Calculated properties

When NbPd$_6$Cu (space group Amm2) (+1% biaxial strain in the (010) plane) is calculated with r2SCAN meta-GGA, the atomic volume is 15 Å³ per atom. We ran r2SCAN meta-GGA on CsCu$_2$P (space group I4$_1$/amd) and found that its atomic volume is 30 Å³ per atom. When TaPt$_3$Se$_8$ (space group C2/m) (at 6 GPa) is calculated with rVV10, the atomic volume is 21 Å³ per atom. We ran r2SCAN meta-GGA on Cd$_7$S$_3$Te$_4$ (space group R3m) and found that its atomic volume is 31 Å³ per atom.